At the GLLB-SC level, Au2ZnSiSe4 in Pmn21 shows a calculated smallest direct gap of 1.929 eV.
According to GW (G0W0@r2SCAN), C2H2Cl4 in P21/c (at 0.5 GPa) has a calculated smallest direct gap of 8.441 eV.
At the GGA-PBEsol level, CsBiSSe in R3m, rhombohedral (+1.6% equibiaxial strain in (0001), other strain components zero) shows a calculated smallest direct gap of 1.446 eV.
At the r²SCAN level, Ga5Al2N7 in Imm2, orthorhombic (Imm2 ordering, 29% unlike pairs) shows a calculated smallest direct gap of 2.618 eV.